Computed values

HSE06 predicts that N on P's site in InAl3P4 in P-43m (an ordered alloy, with the pure elements as reservoirs) (remark: not checked against measurements) has a formation energy with the Fermi level at midgap of 0.59 eV, a preferred defect charge q with the electron chemical potential at mid-gap of 0.00 e and a formation energy in the 0 charge state with the Fermi level at the valence band maximum of 0.59 eV.

a mean-field microkinetic model on rev-vdW-DF2 (worse than guessing on published processes) predicts that thermal ALD, film: HfN, starting surface: HfN(100), mixed Hf/N termination, pulse sequence: HfF4, (CH3)2NNH2 (doses: 10 Pa for 2 s then 100 Pa for 10 s, with 5 s purges) (remark: this model missed its lab check; the model lacks some of a nitride's states, so a lack of growth may be false; no growth of HfN; that may be false, as this functional puts deposition too far uphill; growth may be false, as a reactant would probably just condense) has a net growth per cycle (GPC) of Hf at 100 °C of 0.00 atoms/nm², a net growth per cycle (GPC) of N at 100 °C of 0.00 atoms/nm², a net growth per cycle (GPC) of Hf at 200 °C of 0.00 atoms/nm² and a net growth per cycle (GPC) of N at 200 °C of 0.00 atoms/nm².